| Formula | Symmetry | System | Functional | Remark | Result |
|---|---|---|---|---|---|
| Ga$_3$AlP$_4$ | P-43m | Na substitutional on Ga (Na$_{\mathrm{Ga}}$), ordered alloy, under the most favorable growth conditions for the defect, Δμ_Na = -0.71 eV and Δμ_Ga = -0.74 eV relative to the elemental phases | r2SCAN with HSE06 band edges | the defect may not keep this charge in a larger cell; not checked against measurements | formation energy (charge +3, Fermi level at VBM) 4.17 eV |
| hafnium zirconate (HfZrO$_4$) | P-1 | Mn substitutional on Hf (Mn$_{\mathrm{Hf}}$), ordered alloy, under the most favorable growth conditions for the defect, Δμ_Mn = -4 eV and Δμ_Hf = -9.21 eV relative to the elemental phases | r2SCAN with HSE06 band edges | not converged with the cell's size; not checked against measurements | formation energy (charge +2, Fermi level at VBM) 0.23 eV |
| Al$_7$BN$_8$ | Cm | interstitial Pd atom (Pd$_{\mathrm{i}}$), chemically ordered alloy, growth conditions giving the lowest formation energy, Δμ(Pd) = -0.13 eV with respect to elemental Pd | r2SCAN with HSE06 band edges | a lower state may be missing; the host itself is unstable; the chemical potentials are unsure; not checked against measurements | formation energy (charge +2, Fermi level at VBM) 0.81 eV; formation energy (charge +1, Fermi level at VBM) 1.72 eV; formation energy (charge 0, Fermi level at VBM) 3.40 eV; formation energy for E$_F$ in the middle of the band gap 3.40 eV |
| HfSiO4 | I41/amd | Au on Hf's site, with the pure elements as reservoirs | DFT-HSE06 | a hybrid suits this metal reservoir poorly; not checked against measurements | formation energy (charge -1, Fermi level at VBM) 17.21 eV; formation energy (charge -2, Fermi level at VBM) 20.01 eV; formation energy (charge -3, Fermi level at VBM) 24.90 eV |
| 2H-MoTe2 | P63/mmc | interstitial Au, in the growth that favours it most, with chemical potentials relative to the elements of 0 eV for Au | r2SCAN+rVV10 with HSE06 band edges | a lower state may be missing; not checked against measurements | formation energy (charge +1, Fermi level at VBM) 1.07 eV; formation energy (charge 0, Fermi level at VBM) 2.06 eV; formation energy (charge -1, Fermi level at VBM) 3.05 eV; formation energy for E$_F$ in the middle of the band gap 1.67 eV |
| Al$_8$SbAs$_7$ | F-43m | Be substitutional on Al (Be$_{\mathrm{Al}}$), ordered alloy, 16e site, 3 As + 1 Sb neighbours at a mean 2.49 Å, most favourable growth conditions, Δμ_Be = 0 eV and Δμ_Al = -0.53 eV relative to the elements | r2SCAN with HSE06 band edges + a hydrogenic model with r2SCAN's band mass | not checked against measurements | formation energy (charge 0, Fermi level at VBM) 1.11 eV |
| MgZnSe$_2$ | P-4m2 | interstitial Li atom (Li$_{\mathrm{i}}$), chemically ordered alloy, growth conditions giving the lowest formation energy, Δμ(Li) = -1.3 eV with respect to elemental Li | r2SCAN+rVV10 with HSE06 band edges + a hydrogenic model with r2SCAN's band mass | a lower state may be missing; not checked against measurements | formation energy (charge 0, Fermi level at VBM) 1.49 eV |
| Mg$_3$CdTe$_4$ | P-43m | Ag substitutional on Cd (Ag$_{\mathrm{Cd}}$), ordered alloy, under the most favorable growth conditions for the defect, Δμ_Ag = -0.08 eV and Δμ_Cd = -0.94 eV relative to the elemental phases | r2SCAN+rVV10 with HSE06 band edges + a polaron self-interaction correction | not checked against measurements | formation energy (charge 0, Fermi level at VBM) 0.91 eV |
| α-germanium(II) selenide | Pnma | interstitial Ru atom (Ru$_{\mathrm{i}}$), Δμ$_i$ = 0 for all elements, relative to the elemental phases | DFT-HSE06 | a lower state may be missing; a hybrid suits this metal reservoir poorly; not checked against measurements | formation energy (charge +2, Fermi level at VBM) -0.38 eV |
| tetraboron carbide (B$_4$C) | Cm | interstitial K atom (K$_{\mathrm{i}}$), under the most favourable growth conditions for the dopant, Δμ_K = -0.59 eV relative to the elemental phase | r2SCAN with HSE06 band edges | a lower state may be missing; not checked against measurements | formation energy (charge +1, Fermi level at VBM) 8.90 eV; formation energy (charge 0, Fermi level at VBM) 11.50 eV; formation energy for E$_F$ in the middle of the band gap 10.80 eV |
| zinc-blende cadmium monosulfide | - | interstitial Pt atom (Pt$_{\mathrm{i}}$), under the most favourable growth conditions for the dopant, Δμ_Pt = -0.14 eV relative to the elemental phase | r2SCAN with HSE06 band edges | a lower state may be missing; the defect may not keep this charge in a larger cell; an unsure finite-size correction; not checked against measurements | formation energy (charge +3, Fermi level at VBM) 1.11 eV |
| Si2CN4 | Aea2 | interstitial Mo, with chemical potentials relative to the elements of -1.71 eV for Mo | r2SCAN with HSE06 band edges | a lower state may be missing; the host itself is unstable; the chemical potentials are unsure; not checked against measurements | formation energy (charge +1, Fermi level at VBM) 2.40 eV; formation energy (charge 0, Fermi level at VBM) 4.54 eV; formation energy (charge -1, Fermi level at VBM) 8.28 eV; formation energy (charge -2, Fermi level at VBM) 13.28 eV; formation energy for E$_F$ in the middle of the band gap 4.54 eV |
| monoclinic diarsenic triselenide | P2$_1$/c | Pt substitutional on As (Pt$_{\mathrm{As}}$), occupying the 4e lattice site, which has 3 selenium nearest neighbours at 2.42 Å on average, with atoms exchanged with the pure elemental phases | DFT-HSE06 | a hybrid suits this metal reservoir poorly; not checked against measurements | formation energy (charge -3, Fermi level at VBM) 5.29 eV |
| Pb2ZrTiO6 | R3m | Hf on Ti's site, in the growth that favours it most, with chemical potentials relative to the elements of -9.21 eV for Hf and -8.05 eV for Ti | r2SCAN with HSE06 band edges | not checked against measurements | formation energy (charge +2, Fermi level at VBM) 0.03 eV |
| zinc-blende ZnS | - | As substitutional on Zn (As$_{\mathrm{Zn}}$), at the chemical-potential limit giving the lowest formation energy, Δμ(As) = 0 eV, Δμ(Zn) = -1.63 eV (elemental references) | r2SCAN with HSE06 band edges | not checked against measurements | formation energy (charge +2, Fermi level at VBM) -0.03 eV; formation energy (charge +1, Fermi level at VBM) 0.29 eV; formation energy (charge 0, Fermi level at VBM) 2.25 eV; formation energy (charge -1, Fermi level at VBM) 4.97 eV; formation energy (charge -2, Fermi level at VBM) 8.36 eV; formation energy for E$_F$ in the middle of the band gap 1.98 eV |
| Al$_2$SbAs | P-4m2 | interstitial O atom (O$_{\mathrm{i}}$), chemically ordered alloy, growth conditions giving the lowest formation energy, Δμ(O) = -5.29 eV with respect to elemental O | r2SCAN+rVV10 with HSE06 band edges | not converged with the cell's size; a lower state may be missing; not checked against measurements | formation energy (charge 0, Fermi level at VBM) 2.97 eV |